Calculated properties

| compound | system | functional | remark | result |
|---|---|---|---|---|
| a-InGaZnO$_{4}$ cooled at a rate of 3 × 10¹² K/s | Ga atom (bonded to 5 O; 3.95 Å from the defect) at an O vacancy (charge +2; the missing O was bonded to 1 In, 1 Ga and 1 Zn; nearest metals Zn at 2.3 Å, Zn at 2.8 Å, Ga at 3.0 Å, Ga at 3.0 Å and In at 3.2 Å) | r2SCAN | such values missed their lab check; a learned potential made the glass | ⁷¹Ga quadrupolar coupling constant C_Q -12.1 MHz; electric-field-gradient (EFG) asymmetry η 0.65 |
| amorphous Ga2O3 | Ga atom (bonded to 4 O at 1.87 to 1.91 Å), defect-free, quenched sample 4 | LAK on r2SCAN geometries | such values missed their lab check; a learned potential made the glass | ⁷¹Ga quadrupolar coupling constant C_Q -17.9 MHz |